DFT results

KHfS2F (P2_1/m), hydrogen in an interstitial position, in the growth environment that most promotes this defect by r2SCAN with HSE06 band edges => E_form (E_F at midgap) 0.86 eV
LaBi3Se6 (P2_1/m), selenium antisite on the bismuth site, 2e site, x = 0.97, y = 0.25, z = 0.69, in the growth limit that most favours the defect by r2SCAN+rVV10 with HSE06 band edges (remark: further charges may be stable) => E_form (E_F at midgap) 2.31 eV
Ba2TiS4 (P21/m), N on S's site, site 4f at -0.01 0.01 0.72, in the growth that favours it most by r2SCAN+rVV10 with HSE06 band edges => E_form (E_F at midgap) 2.57 eV
KSb (P2_1/c), carbon dopant on an antimony site, 4e site, x = 0.32, y = 0.6, z = 0.29, in the growth limit that most favours the defect by r2SCAN+rVV10 with HSE06 band edges => E_form (E_F at midgap) 3.70 eV
CaGa2P2 (P6_3/mmc), nitrogen dopant on a phosphorus site, in the growth environment that most promotes this defect by r2SCAN with HSE06 band edges => E_form (E_F at midgap) 1.23 eV
Zn3TeSe2 (Cc), Se on Zn's site, site 4a at 0.03 0.41 0.02, in the growth that favours it most by r2SCAN+rVV10 with HSE06 band edges => E_form (E_F at midgap) 2.72 eV
TbTaO4 (C2/c), Ta vacancy, in the growth that favours it most by r2SCAN with HSE06 band edges => E_form (E_F at midgap) 3.44 eV
magnesium cyanamide (MgCN2) (R-3m), hydrogen in an interstitial position, in the growth environment that most promotes this defect by r2SCAN with HSE06 band edges => E_form (E_F at midgap) 2.61 eV